Computed values

crystal; system; functional; remark; result
interstitial H in amorphous In-Zn-O with an In/Zn atomic ratio of 1/2; N = 156 atoms, sample 5, E_F − E_CBM = 0, with respect to ½H₂; DFT (r2SCAN); "a learned potential made the glass; not checked against measurements; the trap may ionise in a larger cell; includes a lasting rearrangement of the glass"; formation energy at the most stable site (charge -1, as a hydroxyl beside two trapped electrons) 0.47 eV
H interstitial in amorphous In-Ga-Zn-O (In:Ga:Zn = 1:2:1); N = 171 atoms, sample 5, E_F − E_CBM = 0, with respect to ½H₂; hybrid DFT (HSE06); "a learned potential made the glass; not checked against measurements"; "formation energy at the most stable site (charge +1) -0.61 eV; formation energy at the most stable site (charge -1, counting only the hydride at -1) 0.09 eV"
H interstitial in amorphous In-Ga-Zn-O (In:Ga:Zn = 1:3:6); N = 154 atoms, sample 2, E_F − E_CBM = 0, with respect to ½H₂; hybrid DFT (HSE06); "a learned potential made the glass; not checked against measurements"; "formation energy at the most stable site (charge +1) -0.87 eV; formation energy at the most stable site (charge -1, counting only the hydride at -1) 0.40 eV; formation energy at the most stable site (charge -1, as a hydroxyl beside two trapped electrons) -0.06 eV"
interstitial H in amorphous Ga-Zn oxide (Ga:Zn = 1:1); 162-atom sample no. 7, Fermi level at the conduction band minimum, against ½H2; DFT (r2SCAN); "a learned potential made the glass; not checked against measurements"; "formation energy at the most stable site (charge +1) -0.67 eV; formation energy at the most stable site (charge -1, counting only the hydride at -1) 0.31 eV; formation energy at the most stable site (charge -1, as a hydroxyl beside two trapped electrons) 0.66 eV"
V_O in amorphous In-Ga-Zn-O (In:Ga:Zn = 1:4:1 at. ratio); N = 174 atoms, sample 8, E_F − E_CBM = 0, with respect to ½O₂; DD-PBE0; "a learned potential made the glass; not checked against measurements"; "formation energy at the most stable site (charge +2) 3.83 eV; formation energy at the most stable site (charge 0) 2.71 eV"
interstitial H in amorphous Ga-Zn oxide (Ga:Zn = 2:1); 168-atom sample no. 6, Fermi level at the conduction band minimum, against ½H2; HISS; "a learned potential made the glass; not checked against measurements; includes a lasting rearrangement of the glass"; formation energy at the most stable site (charge -1, as a hydroxyl beside two trapped electrons) -0.11 eV
V_O in amorphous In-Ga-Zn-O (In:Ga:Zn = 1:1:4 at. ratio); sample-averaged, E_F = CBM, ½O₂ reference; HISS; "a learned potential made the glass; not checked against measurements"; "formation energy at the most stable site (charge +2) 3.04 eV; formation energy at the most stable site (charge 0) 2.86 eV"
interstitial H in amorphous In-Ga-O with an In/Ga atomic ratio of 3/1; N = 180 atoms, sample 8, E_F − E_CBM = 0, with respect to ½H₂; DD-PBE0; "a learned potential made the glass; not checked against measurements; includes a lasting rearrangement of the glass"; formation energy at the most stable site (charge -1, as a hydroxyl beside two trapped electrons) -0.26 eV
interstitial H in amorphous In-Ga-O with an In/Ga atomic ratio of 2/1; sample-averaged, E_F = CBM, ½H₂ reference; DD-PBE0; "a learned potential made the glass; not checked against measurements"; "formation energy at the most stable site (charge +1) -0.97 eV; formation energy at the most stable site (charge -1, counting only the hydride at -1) 0.59 eV"
an O vacancy in amorphous In-Ga oxide (In:Ga = 1:5); 180-atom sample no. 5, Fermi level at the conduction band minimum, against ½O2; DFT (r2SCAN); "a learned potential made the glass; not checked against measurements; corrected for the glass's own relaxation"; "formation energy at the most stable site (charge +2) 2.81 eV; formation energy at the most stable site (charge 0) 2.79 eV"
O-vacancy defect in low-density a-InGaZnO₄ (4.75 g cm⁻³); N = 168 atoms, sample 4, E_F − E_CBM = 0, with respect to ½O₂; hybrid DFT (HSE06); "a learned potential made the glass; not checked against measurements; corrected for the glass's own relaxation"; formation energy at the most stable site (charge 0) 2.38 eV
H interstitial defect in amorphous In₂O₃; N = 180 atoms, sample 7, E_F − E_CBM = 0, with respect to ½H₂; HSE06 (relaxed in HSE06); "a learned potential made the glass; not checked against measurements; includes a lasting rearrangement of the glass"; formation energy at the most stable site (charge -1, as a hydroxyl beside two trapped electrons) 0.22 eV
an O vacancy in amorphous In-Ga-Zn oxide (In:Ga:Zn = 10:1:1); 177-atom sample no. 2, Fermi level at the conduction band minimum, against ½O2; DD-PBE0; "a learned potential made the glass; not checked against measurements"; "formation energy at the most stable site (charge +2) 1.75 eV; formation energy at the most stable site (charge 0) 2.47 eV"
H interstitial in amorphous In-Ga-Zn-O (In:Ga:Zn = 2:1:3); N = 162 atoms, sample 2, E_F − E_CBM = 0, with respect to ½H₂; DFT (r2SCAN); "a learned potential made the glass; not checked against measurements"; "formation energy at the most stable site (charge +1) -1.47 eV; formation energy at the most stable site (charge -1, counting only the hydride at -1) 0.72 eV"
interstitial H in amorphous In-Ga-O with an In/Ga atomic ratio of 1/2; N = 180 atoms, sample 5, E_F − E_CBM = 0, with respect to ½H₂; HISS; "a learned potential made the glass; not checked against measurements"; "formation energy at the most stable site (charge +1) -0.43 eV; formation energy at the most stable site (charge -1, counting only the hydride at -1) 0.19 eV"
V_O in a-Ga-Zn-O (Ga:Zn = 1:5); N = 150 atoms, sample 7, E_F − E_CBM = 0, with respect to ½O₂; HSE06 (relaxed in HSE06); "a learned potential made the glass; not checked against measurements; corrected for the glass's own relaxation"; formation energy at the most stable site (charge +2) 2.50 eV